Relaxed structures from a DFT study of Fe on Ta's site at the 1/2⟨111⟩ edge dislocation in Ta (Im-3m)

They can include metastable forms and reference structures, such as a clean host or a free molecule. Learned potentials proposed many of the starting structures, and made any amorphous part.

The defect in the dipole's cell (FeTa413), relaxed in PBEsol with the first 234 atoms held:
414
Lattice="32.7401 0 0 0.522 27.8847 -2.6796 0 0 8.0389" pbc="T T T"
Ta 11.855 17.828 -1.352
Ta 14.636 17.769 -1.359
Ta 6.124 22.392 -1.351
Ta 14.77 22.425 -1.352
Ta 9.01 22.459 -1.354
Ta 11.891 22.471 -1.352
Ta 3.021 26.77 -1.357
Ta 6.016 26.922 -1.368
Ta 8.977 27.024 -1.365
Ta 6.289 17.736 -1.341
Ta 9.064 17.816 -1.35
Ta 17.841 26.846 -1.341
Ta 11.919 27.045 -1.347
Ta 14.866 26.98 -1.337
Ta 6.184 5.792 -0.051
Ta 9.29 5.956 -0.074
Ta 5.526 10.532 -0.064
Ta 8.22 10.731 -0.057
Ta 0.45 1.016 0.001
Ta 18.372 1.148 -0.014
Ta 3.452 1.175 -0.011
Ta 6.456 1.334 -0.024
Ta 15.372 1.312 -0.002
Ta 9.433 1.44 -0.022
Ta 12.394 1.43 0
Ta 24.4 5.441 -0.013
Ta 27.278 5.415 -0.011
Ta 30.16 5.448 -0.01
Ta 0.31 5.53 -0.017
Ta 21.514 5.519 -0.007
Ta 3.221 5.647 -0.031
Ta 18.609 5.633 0.006
Ta 15.654 5.775 0.022
Ta 2.827 10.346 -0.049
Ta 18.999 10.337 0.022
Ta 16.301 10.52 0.037
Ta 13.612 10.721 0.035
Ta 10.917 10.816 -0.008
Ta 5.425 15.317 -0.012
Ta 8.166 15.443 -0.017
Ta 13.68 15.44 -0.005
Ta 10.923 15.487 -0.01
Ta 5.278 20.05 0.007
Ta 8.097 20.133 -0.005
Ta 13.757 20.134 -0.019
Ta 10.927 20.164 -0.012
Ta 5.075 24.625 -0.025
Ta 8.014 24.724 -0.022
Ta 13.852 24.733 -0.004
Ta 10.933 24.766 -0.014
Ta 12.561 5.95 0.053
Ta 7.46 8.271 1.176
Ta 10.058 8.4 1.231
Ta 26.304 3.124 1.326
Ta 29.222 3.143 1.336
Ta 23.382 3.18 1.318
Ta 32.152 3.226 1.341
Ta 20.44 3.291 1.316
Ta 2.375 3.358 1.334
Ta 17.459 3.445 1.331
Ta 5.379 3.523 1.317
Ta 14.437 3.62 1.349
Ta 8.407 3.675 1.308
Ta 11.422 3.705 1.332
Ta 26.337 7.727 1.329
Ta 29.168 7.74 1.324
Ta 23.509 7.775 1.338
Ta 31.992 7.807 1.313
Ta 2.052 7.918 1.29
Ta 4.8 8.064 1.252
Ta 4.556 12.866 1.307
Ta 7.261 13.045 1.297
Ta 10 13.134 1.318
Ta 7.211 17.77 1.335
Ta 9.994 17.827 1.328
Ta 12.784 17.816 1.326
Ta 7.087 22.419 1.327
Ta 9.971 22.469 1.326
Ta 12.85 22.462 1.329
Ta 4.022 26.824 1.318
Ta 15.854 26.941 1.343
Ta 7.006 26.964 1.311
Ta 9.959 27.041 1.319
Ta 12.899 27.032 1.338
Ta 20.7 7.869 1.353
Ta 17.931 8 1.388
Ta 15.235 8.176 1.435
Ta 15.479 12.982 1.357
Ta 12.756 13.113 1.352
Ta 12.629 8.385 1.503
Ta 4.202 5.692 2.644
Ta 7.202 5.856 2.614
Ta 10.363 5.958 2.646
Ta 1.011 10.242 2.645
Ta 3.728 10.404 2.624
Ta 6.424 10.602 2.617
Ta 9.121 10.777 2.63
Ta 1.449 1.067 2.677
Ta 19.371 1.094 2.661
Ta 4.454 1.229 2.664
Ta 16.371 1.258 2.674
Ta 7.45 1.376 2.654
Ta 13.385 1.398 2.68
Ta 10.42 1.453 2.664
Ta 25.359 5.426 2.667
Ta 28.238 5.42 2.67
Ta 22.477 5.488 2.669
Ta 31.122 5.47 2.668
Ta 1.277 5.566 2.659
Ta 19.581 5.592 2.681
Ta 16.645 5.724 2.694
Ta 13.601 5.907 2.734
Ta 17.199 10.456 2.713
Ta 14.51 10.66 2.716
Ta 11.815 10.803 2.696
Ta 6.336 15.366 2.664
Ta 14.595 15.405 2.675
Ta 9.084 15.467 2.664
Ta 11.843 15.481 2.672
Ta 6.216 20.083 2.682
Ta 9.04 20.15 2.671
Ta 14.699 20.112 2.657
Ta 11.871 20.161 2.666
Ta 6.058 24.664 2.655
Ta 8.988 24.746 2.66
Ta 14.828 24.707 2.678
Ta 11.906 24.763 2.67
Ta 8.321 8.349 3.827
Ta 5.696 8.124 3.917
Ta 27.276 3.122 4.009
Ta 21.424 3.248 3.995
Ta 24.357 3.154 4
Ta 30.196 3.165 4.017
Ta 0.395 3.265 4.02
Ta 3.371 3.411 4.008
Ta 18.457 3.39 4.005
Ta 6.389 3.582 3.99
Ta 15.448 3.561 4.022
Ta 9.412 3.696 3.997
Ta 12.428 3.689 4.02
Ta 27.281 7.724 4.008
Ta 0.189 7.84 3.988
Ta 21.633 7.833 4.026
Ta 24.45 7.754 4.015
Ta 30.111 7.757 4.001
Ta 2.975 7.963 3.957
Ta 10.906 8.393 4.021
Ta 5.456 12.93 3.983
Ta 16.379 12.921 4.033
Ta 8.17 13.087 3.979
Ta 10.92 13.139 4.009
Ta 13.668 13.081 4.038
Ta 5.37 17.695 4.024
Ta 8.136 17.797 4.011
Ta 10.925 17.831 4.008
Ta 13.711 17.797 4.004
Ta 5.159 22.36 4.012
Ta 8.049 22.442 4.005
Ta 13.809 22.446 4.009
Ta 10.931 22.473 4.006
Ta 5.021 26.875 3.994
Ta 16.845 26.896 4.022
Ta 7.993 26.998 3.992
Ta 10.939 27.048 4.005
Ta 13.882 27.01 4.021
Ta 18.849 7.953 4.055
Ta 16.126 8.109 4.093
Ta 13.497 8.335 4.184
Ta 17.372 1.202 5.349
Ta 5.456 1.284 5.339
Ta 8.444 1.413 5.335
Ta 26.318 5.417 5.347
Ta 29.198 5.43 5.35
Ta 23.439 5.462 5.347
Ta 32.085 5.498 5.346
Ta 2.246 5.605 5.333
Ta 5.189 5.74 5.317
Ta 8.249 5.922 5.276
Ta 1.921 10.292 5.318
Ta 4.627 10.466 5.299
Ta 7.32 10.672 5.3
Ta 10.018 10.806 5.327
Ta 7.25 15.409 5.342
Ta 10.004 15.482 5.346
Ta 12.814 20.15 5.343
Ta 9.983 20.16 5.349
Ta 4.088 24.581 5.337
Ta 7.038 24.697 5.336
Ta 9.961 24.76 5.342
Ta 32.195 0.968 5.363
Ta 2.45 1.121 5.352
Ta 11.407 1.449 5.353
Ta 14.378 1.357 5.36
Ta 20.549 5.554 5.356
Ta 17.63 5.677 5.368
Ta 14.644 5.837 5.394
Ta 11.507 5.959 5.377
Ta 18.097 10.394 5.388
Ta 15.404 10.589 5.397
Ta 12.712 10.77 5.39
Ta 4.518 15.263 5.351
Ta 15.508 15.362 5.352
Ta 12.762 15.465 5.354
Ta 7.156 20.11 5.358
Ta 15.805 24.675 5.359
Ta 12.879 24.753 5.352
Ta 9.189 8.391 6.52
Ta 3.892 8.011 6.624
Ta 6.586 8.191 6.572
Ta 25.331 3.135 6.682
Ta 28.249 3.129 6.692
Ta 22.405 3.211 6.675
Ta 31.172 3.193 6.699
Ta 1.382 3.31 6.697
Ta 19.451 3.338 6.679
Ta 4.373 3.466 6.682
Ta 16.456 3.501 6.696
Ta 7.401 3.637 6.664
Ta 10.419 3.708 6.684
Ta 13.432 3.663 6.708
Ta 25.393 7.737 6.691
Ta 28.225 7.728 6.686
Ta 22.569 7.802 6.701
Ta 31.052 7.78 6.677
Ta 1.123 7.877 6.66
Ta 19.771 7.909 6.722
Ta 3.656 12.804 6.67
Ta 6.357 12.991 6.659
Ta 14.575 13.037 6.719
Ta 9.083 13.117 6.666
Ta 11.839 13.132 6.7
Ta 17.023 8.051 6.76
Ta 14.357 8.252 6.83
Ta 11.758 8.401 6.805
Ta 25.513 17.159 -1.399
Ta 22.818 17.32 -1.388
Ta 20.122 17.508 -1.384
Ta 17.398 17.654 -1.37
Ta 26.647 21.782 -1.425
Ta 23.579 22.042 -1.362
Ta 20.589 22.2 -1.36
Ta 17.667 22.33 -1.353
Ta 26.799 26.411 -1.358
Ta 23.849 26.505 -1.363
Ta 20.849 26.676 -1.353
Ta 28.198 17.079 -1.338
Ta 30.868 17.255 -1.321
Ta 0.818 17.44 -1.316
Ta 3.538 17.601 -1.328
Ta 29.99 21.969 -1.327
Ta 33.033 22.147 -1.337
Ta 3.226 22.281 -1.346
Ta 29.754 26.465 -1.342
Ta 32.75 26.605 -1.348
Ta 24.706 19.567 -0.13
Ta 22.094 19.78 -0.08
Ta 27.267 0.831 -0.011
Ta 24.331 0.864 -0.022
Ta 30.212 0.889 0.001
Ta 21.371 0.983 -0.026
Ta 24.497 10.092 -0.007
Ta 27.283 10.06 -0.01
Ta 30.071 10.099 -0.016
Ta 21.732 10.195 0.007
Ta 32.835 10.201 -0.029
Ta 27.287 14.748 -0.003
Ta 24.544 14.821 -0.034
Ta 30.033 14.821 0.012
Ta 21.831 14.971 -0.026
Ta 32.744 14.976 0.009
Ta 2.704 15.154 -0.004
Ta 19.132 15.152 -0.019
Ta 16.42 15.315 -0.009
Ta 27.254 19.416 -0.031
Ta 32.477 19.776 0.045
Ta 2.478 19.928 0.021
Ta 19.367 19.938 -0.045
Ta 16.579 20.054 -0.028
Ta 25.797 24.146 -0.025
Ta 28.801 24.176 -0.013
Ta 22.783 24.314 -0.008
Ta 31.83 24.309 -0.008
Ta 2.105 24.481 -0.02
Ta 19.767 24.491 -0.001
Ta 16.791 24.638 0.003
Ta 29.831 19.568 0.1
Ta 26.365 12.41 1.328
Ta 29.127 12.431 1.333
Ta 23.609 12.483 1.326
Ta 31.869 12.537 1.33
Ta 20.884 12.63 1.336
Ta 1.851 12.693 1.318
Ta 18.179 12.799 1.347
Ta 26.384 17.073 1.322
Ta 23.696 17.232 1.299
Ta 21.013 17.436 1.298
Ta 18.308 17.606 1.307
Ta 4.448 17.651 1.348
Ta 15.561 17.737 1.318
Ta 27.846 21.912 1.307
Ta 24.641 21.959 1.323
Ta 31.015 22.039 1.348
Ta 1.271 22.198 1.336
Ta 21.582 22.155 1.33
Ta 4.193 22.321 1.332
Ta 18.636 22.293 1.327
Ta 15.735 22.398 1.329
Ta 27.784 26.421 1.327
Ta 24.832 26.467 1.317
Ta 30.76 26.517 1.335
Ta 21.847 26.621 1.323
Ta 1.019 26.663 1.328
Ta 18.844 26.789 1.336
Ta 29.072 17.14 1.357
Ta 31.762 17.313 1.369
Ta 1.721 17.497 1.362
Ta 25.569 19.429 2.614
Ta 22.99 19.706 2.605
Ta 20.287 19.887 2.636
Ta 25.311 0.845 2.659
Ta 28.246 0.84 2.676
Ta 22.362 0.938 2.651
Ta 31.202 0.926 2.681
Ta 25.426 10.073 2.671
Ta 28.215 10.065 2.669
Ta 30.995 10.128 2.66
Ta 22.65 10.153 2.682
Ta 19.906 10.285 2.696
Ta 25.452 14.77 2.653
Ta 28.203 14.778 2.686
Ta 22.723 14.905 2.651
Ta 30.933 14.869 2.693
Ta 0.898 15.041 2.686
Ta 20.026 15.089 2.659
Ta 3.607 15.21 2.674
Ta 17.325 15.262 2.668
Ta 0.647 19.836 2.722
Ta 3.407 19.971 2.697
Ta 17.514 20.019 2.651
Ta 26.801 24.142 2.668
Ta 23.788 24.245 2.663
Ta 29.814 24.221 2.664
Ta 20.762 24.434 2.675
Ta 32.84 24.373 2.665
Ta 3.098 24.533 2.658
Ta 17.775 24.594 2.685
Ta 28.113 19.52 2.751
Ta 30.705 19.648 2.784
Ta 24.527 12.448 4.006
Ta 27.286 12.409 4.008
Ta 30.04 12.462 4.012
Ta 21.789 12.575 4.012
Ta 32.777 12.588 4.006
Ta 19.079 12.742 4.025
Ta 2.752 12.751 3.993
Ta 24.566 17.133 3.983
Ta 27.251 17.13 4.039
Ta 29.946 17.216 4.048
Ta 21.907 17.378 3.984
Ta 2.623 17.554 4.039
Ta 19.212 17.552 3.985
Ta 16.477 17.696 3.994
Ta 25.807 21.827 3.984
Ta 29.02 21.971 4.005
Ta 22.58 22.09 4
Ta 32.043 22.099 4.027
Ta 2.25 22.24 4.016
Ta 19.604 22.248 4.003
Ta 16.697 22.367 4.008
Ta 25.822 26.428 3.999
Ta 28.768 26.435 4.017
Ta 22.855 26.556 4
Ta 31.754 26.558 4.015
Ta 2.022 26.718 4.004
Ta 19.848 26.731 4.013
Ta 32.648 17.392 4.053
Ta 26.29 0.833 5.344
Ta 23.348 0.897 5.333
Ta 20.374 1.036 5.337
Ta 26.354 10.064 5.349
Ta 29.143 10.08 5.346
Ta 31.917 10.162 5.335
Ta 26.369 14.761 5.343
Ta 23.633 14.852 5.333
Ta 20.929 15.037 5.338
Ta 18.229 15.209 5.345
Fe 26.398 19.245 5.316
Ta 24.023 19.65 5.255
Ta 21.244 19.845 5.292
Ta 18.456 19.98 5.323
Ta 15.645 20.084 5.335
Ta 24.814 24.162 5.326
Ta 1.104 24.428 5.344
Ta 21.777 24.367 5.349
Ta 29.229 0.861 5.361
Ta 23.572 10.12 5.356
Ta 20.816 10.238 5.371
Ta 29.116 14.79 5.363
Ta 31.837 14.927 5.369
Ta 1.8 15.1 5.36
Ta 28.77 19.566 5.449
Ta 31.516 19.73 5.435
Ta 1.536 19.885 5.391
Ta 4.333 20.01 5.371
Ta 27.787 24.124 5.358
Ta 30.812 24.254 5.358
Ta 18.766 24.544 5.362
Ta 25.445 12.428 6.688
Ta 28.205 12.415 6.69
Ta 22.7 12.53 6.688
Ta 30.957 12.494 6.691
Ta 0.947 12.638 6.68
Ta 19.983 12.687 6.7
Ta 17.28 12.86 6.709

The defect in the dipole's cell (FeTa413), relaxed in PBEsol with the first 233 atoms held:
414
Lattice="32.7401 0 0 0.522 27.8847 -2.6796 0 0 8.0389" pbc="T T T"
Ta 11.855 17.828 -1.352
Ta 6.124 22.392 -1.351
Ta 9.01 22.459 -1.354
Ta 11.891 22.471 -1.352
Ta 3.021 26.77 -1.357
Ta 6.016 26.922 -1.368
Ta 8.977 27.024 -1.365
Ta 6.289 17.736 -1.341
Ta 9.064 17.816 -1.35
Ta 11.919 27.045 -1.347
Ta 14.866 26.98 -1.337
Ta 6.184 5.792 -0.051
Ta 9.29 5.956 -0.074
Ta 5.526 10.532 -0.064
Ta 8.22 10.731 -0.057
Ta 0.45 1.016 0.001
Ta 18.372 1.148 -0.014
Ta 3.452 1.175 -0.011
Ta 6.456 1.334 -0.024
Ta 15.372 1.312 -0.002
Ta 9.433 1.44 -0.022
Ta 12.394 1.43 0
Ta 24.4 5.441 -0.013
Ta 27.278 5.415 -0.011
Ta 30.16 5.448 -0.01
Ta 0.31 5.53 -0.017
Ta 21.514 5.519 -0.007
Ta 3.221 5.647 -0.031
Ta 18.609 5.633 0.006
Ta 15.654 5.775 0.022
Ta 32.836 10.195 -0.029
Ta 2.827 10.346 -0.049
Ta 16.301 10.52 0.037
Ta 13.612 10.721 0.035
Ta 10.917 10.816 -0.008
Ta 5.425 15.317 -0.012
Ta 8.166 15.443 -0.017
Ta 13.68 15.44 -0.005
Ta 10.923 15.487 -0.01
Ta 5.278 20.05 0.007
Ta 8.097 20.133 -0.005
Ta 13.757 20.134 -0.019
Ta 10.927 20.164 -0.012
Ta 5.075 24.625 -0.025
Ta 8.014 24.724 -0.022
Ta 13.852 24.733 -0.004
Ta 10.933 24.766 -0.014
Ta 12.561 5.95 0.053
Ta 7.46 8.271 1.176
Ta 10.058 8.4 1.231
Ta 26.304 3.124 1.326
Ta 29.222 3.143 1.336
Ta 23.382 3.18 1.318
Ta 32.152 3.226 1.341
Ta 20.44 3.291 1.316
Ta 2.375 3.358 1.334
Ta 17.459 3.445 1.331
Ta 5.379 3.523 1.317
Ta 14.437 3.62 1.349
Ta 8.407 3.675 1.308
Ta 11.422 3.705 1.332
Ta 26.337 7.727 1.329
Ta 29.168 7.74 1.324
Ta 23.509 7.775 1.338
Ta 31.992 7.807 1.313
Ta 2.052 7.918 1.29
Ta 4.8 8.064 1.252
Ta 4.556 12.866 1.307
Ta 7.261 13.045 1.297
Ta 10 13.134 1.318
Ta 7.211 17.77 1.335
Ta 9.994 17.827 1.328
Ta 12.784 17.816 1.326
Ta 4.193 22.325 1.336
Ta 7.087 22.419 1.327
Ta 9.971 22.469 1.326
Ta 12.85 22.462 1.329
Ta 4.022 26.824 1.318
Ta 15.854 26.941 1.343
Ta 7.006 26.964 1.311
Ta 9.959 27.041 1.319
Ta 12.899 27.032 1.338
Ta 20.7 7.869 1.353
Ta 17.931 8 1.388
Ta 15.235 8.176 1.435
Ta 15.479 12.982 1.357
Ta 12.756 13.113 1.352
Ta 4.455 17.65 1.35
Ta 12.629 8.385 1.503
Ta 4.202 5.692 2.644
Ta 7.202 5.856 2.614
Ta 10.363 5.958 2.646
Ta 1.011 10.242 2.645
Ta 3.728 10.404 2.624
Ta 6.424 10.602 2.617
Ta 9.121 10.777 2.63
Ta 1.449 1.067 2.677
Ta 4.454 1.229 2.664
Ta 16.371 1.258 2.674
Ta 7.45 1.376 2.654
Ta 13.385 1.398 2.68
Ta 10.42 1.453 2.664
Ta 25.359 5.426 2.667
Ta 28.238 5.42 2.67
Ta 22.477 5.488 2.669
Ta 31.122 5.47 2.668
Ta 1.277 5.566 2.659
Ta 19.581 5.592 2.681
Ta 16.645 5.724 2.694
Ta 13.601 5.907 2.734
Ta 17.199 10.456 2.713
Ta 14.51 10.66 2.716
Ta 11.815 10.803 2.696
Ta 3.613 15.205 2.676
Ta 6.336 15.366 2.664
Ta 14.595 15.405 2.675
Ta 9.084 15.467 2.664
Ta 11.843 15.481 2.672
Ta 6.216 20.083 2.682
Ta 9.04 20.15 2.671
Ta 11.871 20.161 2.666
Ta 3.096 24.533 2.661
Ta 6.058 24.664 2.655
Ta 8.988 24.746 2.66
Ta 14.828 24.707 2.678
Ta 11.906 24.763 2.67
Ta 8.321 8.349 3.827
Ta 5.696 8.124 3.917
Ta 27.276 3.122 4.009
Ta 21.424 3.248 3.995
Ta 24.357 3.154 4
Ta 30.196 3.165 4.017
Ta 0.395 3.265 4.02
Ta 3.371 3.411 4.008
Ta 18.457 3.39 4.005
Ta 6.389 3.582 3.99
Ta 15.448 3.561 4.022
Ta 9.412 3.696 3.997
Ta 12.428 3.689 4.02
Ta 27.281 7.724 4.008
Ta 0.189 7.84 3.988
Ta 21.633 7.833 4.026
Ta 24.45 7.754 4.015
Ta 30.111 7.757 4.001
Ta 2.975 7.963 3.957
Ta 10.906 8.393 4.021
Ta 2.755 12.745 3.994
Ta 5.456 12.93 3.983
Ta 8.17 13.087 3.979
Ta 10.92 13.139 4.009
Ta 13.668 13.081 4.038
Ta 5.37 17.695 4.024
Ta 8.136 17.797 4.011
Ta 10.925 17.831 4.008
Ta 13.711 17.797 4.004
Ta 5.159 22.36 4.012
Ta 8.049 22.442 4.005
Ta 13.809 22.446 4.009
Ta 10.931 22.473 4.006
Ta 2.019 26.716 4.007
Ta 5.021 26.875 3.994
Ta 16.845 26.896 4.022
Ta 7.993 26.998 3.992
Ta 10.939 27.048 4.005
Ta 13.882 27.01 4.021
Ta 18.849 7.953 4.055
Ta 16.126 8.109 4.093
Ta 13.497 8.335 4.184
Ta 17.372 1.202 5.349
Ta 5.456 1.284 5.339
Ta 8.444 1.413 5.335
Ta 26.318 5.417 5.347
Ta 29.198 5.43 5.35
Ta 23.439 5.462 5.347
Ta 32.085 5.498 5.346
Ta 2.246 5.605 5.333
Ta 5.189 5.74 5.317
Ta 8.249 5.922 5.276
Ta 1.921 10.292 5.318
Ta 4.627 10.466 5.299
Ta 7.32 10.672 5.3
Ta 10.018 10.806 5.327
Ta 7.25 15.409 5.342
Ta 10.004 15.482 5.346
Ta 12.814 20.15 5.343
Ta 9.983 20.16 5.349
Ta 4.088 24.581 5.337
Ta 7.038 24.697 5.336
Ta 9.961 24.76 5.342
Ta 32.195 0.968 5.363
Ta 2.45 1.121 5.352
Ta 11.407 1.449 5.353
Ta 14.378 1.357 5.36
Ta 20.549 5.554 5.356
Ta 17.63 5.677 5.368
Ta 14.644 5.837 5.394
Ta 11.507 5.959 5.377
Ta 18.097 10.394 5.388
Ta 15.404 10.589 5.397
Ta 12.712 10.77 5.39
Ta 4.518 15.263 5.351
Ta 12.762 15.465 5.354
Ta 4.345 20.013 5.374
Ta 7.156 20.11 5.358
Ta 12.879 24.753 5.352
Ta 9.189 8.391 6.52
Ta 3.892 8.011 6.624
Ta 6.586 8.191 6.572
Ta 25.331 3.135 6.682
Ta 28.249 3.129 6.692
Ta 22.405 3.211 6.675
Ta 31.172 3.193 6.699
Ta 1.382 3.31 6.697
Ta 19.451 3.338 6.679
Ta 4.373 3.466 6.682
Ta 16.456 3.501 6.696
Ta 7.401 3.637 6.664
Ta 10.419 3.708 6.684
Ta 13.432 3.663 6.708
Ta 25.393 7.737 6.691
Ta 28.225 7.728 6.686
Ta 22.569 7.802 6.701
Ta 31.052 7.78 6.677
Ta 1.123 7.877 6.66
Ta 19.771 7.909 6.722
Ta 3.656 12.804 6.67
Ta 6.357 12.991 6.659
Ta 14.575 13.037 6.719
Ta 9.083 13.117 6.666
Ta 11.839 13.132 6.7
Ta 17.023 8.051 6.76
Ta 14.357 8.252 6.83
Ta 11.758 8.401 6.805
Ta 25.487 17.112 -1.367
Ta 22.801 17.298 -1.385
Ta 20.114 17.496 -1.381
Ta 17.397 17.655 -1.369
Ta 14.639 17.771 -1.358
Ta 26.693 21.907 -1.405
Ta 23.596 22.023 -1.356
Ta 20.599 22.203 -1.353
Ta 17.67 22.332 -1.351
Ta 26.798 26.421 -1.359
Ta 23.84 26.508 -1.366
Ta 20.849 26.675 -1.355
Ta 28.174 17.101 -1.33
Ta 30.867 17.243 -1.309
Ta 0.822 17.436 -1.309
Ta 3.538 17.601 -1.325
Ta 29.978 21.972 -1.306
Ta 33.029 22.151 -1.334
Ta 3.225 22.282 -1.342
Ta 14.774 22.425 -1.349
Ta 29.766 26.479 -1.344
Ta 32.756 26.61 -1.347
Ta 17.846 26.843 -1.34
Ta 24.71 19.489 -0.063
Ta 22.101 19.767 -0.063
Ta 27.266 0.833 -0.009
Ta 24.329 0.867 -0.024
Ta 30.214 0.892 0.001
Ta 21.371 0.983 -0.028
Ta 24.498 10.093 -0.006
Ta 27.284 10.06 -0.01
Ta 30.07 10.099 -0.015
Ta 21.732 10.192 0.006
Ta 19 10.337 0.023
Ta 24.541 14.803 -0.031
Ta 27.286 14.771 0
Ta 30.027 14.821 0.016
Ta 21.821 14.963 -0.03
Ta 32.738 14.979 0.013
Ta 19.125 15.147 -0.019
Ta 2.704 15.151 0
Ta 16.419 15.315 -0.009
Ta 27.269 19.52 -0.014
Ta 2.482 19.926 0.03
Ta 19.37 19.935 -0.037
Ta 16.58 20.055 -0.025
Ta 25.795 24.163 -0.017
Ta 28.812 24.193 -0.014
Ta 22.778 24.304 -0.017
Ta 31.837 24.318 -0.007
Ta 2.104 24.482 -0.017
Ta 19.767 24.49 -0.003
Ta 16.791 24.637 0.005
Ta 29.845 19.569 0.145
Ta 32.488 19.779 0.06
Ta 26.365 12.414 1.327
Ta 29.123 12.434 1.334
Ta 23.612 12.482 1.326
Ta 31.867 12.537 1.332
Ta 20.883 12.625 1.336
Ta 1.85 12.693 1.319
Ta 18.178 12.799 1.348
Ta 26.351 17.146 1.346
Ta 23.669 17.19 1.293
Ta 21.007 17.44 1.304
Ta 18.303 17.604 1.308
Ta 15.558 17.737 1.319
Ta 24.7 21.9 1.284
Ta 27.989 21.95 1.311
Ta 21.586 22.142 1.32
Ta 1.274 22.196 1.344
Ta 18.635 22.291 1.325
Ta 15.735 22.399 1.33
Ta 27.783 26.421 1.335
Ta 24.833 26.461 1.317
Ta 30.759 26.517 1.338
Ta 21.854 26.611 1.323
Ta 1.021 26.665 1.329
Ta 18.848 26.787 1.337
Ta 29.045 17.16 1.366
Ta 31.749 17.325 1.379
Ta 1.72 17.498 1.368
Ta 31.044 22.048 1.361
Fe 25.508 19.296 2.583
Ta 23.114 19.701 2.591
Ta 20.321 19.893 2.621
Ta 17.523 20.019 2.65
Ta 23.81 24.212 2.644
Ta 25.309 0.846 2.659
Ta 28.246 0.843 2.678
Ta 22.361 0.937 2.652
Ta 31.202 0.926 2.683
Ta 19.376 1.09 2.661
Ta 25.425 10.075 2.672
Ta 28.213 10.067 2.669
Ta 30.996 10.126 2.66
Ta 22.651 10.153 2.68
Ta 19.905 10.285 2.696
Ta 25.452 14.78 2.657
Ta 28.201 14.769 2.677
Ta 22.728 14.903 2.653
Ta 30.934 14.87 2.695
Ta 0.9 15.04 2.685
Ta 20.027 15.094 2.659
Ta 17.324 15.264 2.669
Ta 27.894 19.532 2.74
Ta 0.618 19.834 2.728
Ta 3.4 19.97 2.701
Ta 14.704 20.112 2.659
Ta 26.795 24.132 2.674
Ta 29.811 24.214 2.683
Ta 20.776 24.424 2.671
Ta 32.841 24.374 2.671
Ta 17.779 24.592 2.684
Ta 30.621 19.665 2.792
Ta 25.649 21.8 3.889
Ta 27.285 12.409 4.01
Ta 24.527 12.453 4.007
Ta 30.041 12.457 4.014
Ta 21.791 12.576 4.01
Ta 32.78 12.584 4.007
Ta 19.081 12.742 4.024
Ta 16.38 12.922 4.033
Ta 27.296 17.065 4.008
Ta 24.608 17.206 3.951
Ta 29.972 17.192 4.039
Ta 21.918 17.377 3.971
Ta 2.63 17.549 4.04
Ta 19.217 17.561 3.979
Ta 16.481 17.699 3.994
Ta 28.955 21.921 4.038
Ta 22.589 22.089 3.988
Ta 32.044 22.1 4.033
Ta 2.254 22.239 4.021
Ta 19.614 22.244 3.999
Ta 16.703 22.366 4.008
Ta 25.815 26.431 3.997
Ta 28.766 26.439 4.018
Ta 22.856 26.551 3.997
Ta 31.75 26.556 4.017
Ta 19.85 26.73 4.01
Ta 32.66 17.377 4.051
Ta 26.396 19.419 5.241
Ta 23.839 19.638 5.25
Ta 26.287 0.834 5.344
Ta 23.347 0.894 5.334
Ta 20.375 1.033 5.336
Ta 29.143 10.078 5.346
Ta 31.917 10.16 5.335
Ta 26.368 14.756 5.35
Ta 23.636 14.866 5.323
Ta 20.929 15.029 5.334
Ta 18.229 15.209 5.344
Ta 21.197 19.835 5.286
Ta 18.445 19.982 5.323
Ta 15.642 20.086 5.335
Ta 24.802 24.173 5.326
Ta 27.795 24.158 5.344
Ta 1.106 24.426 5.346
Ta 21.78 24.369 5.348
Ta 29.229 0.864 5.359
Ta 23.572 10.119 5.355
Ta 26.352 10.063 5.35
Ta 20.817 10.238 5.37
Ta 29.122 14.785 5.37
Ta 31.842 14.916 5.374
Ta 1.804 15.094 5.362
Ta 15.51 15.363 5.353
Ta 31.584 19.713 5.429
Ta 1.559 19.881 5.394
Ta 30.818 24.252 5.361
Ta 18.775 24.543 5.36
Ta 15.81 24.675 5.361
Ta 28.968 19.511 5.476
Ta 25.446 12.427 6.686
Ta 28.207 12.414 6.692
Ta 22.697 12.525 6.685
Ta 30.957 12.492 6.693
Ta 0.947 12.635 6.683
Ta 19.98 12.685 6.7
Ta 17.279 12.859 6.709
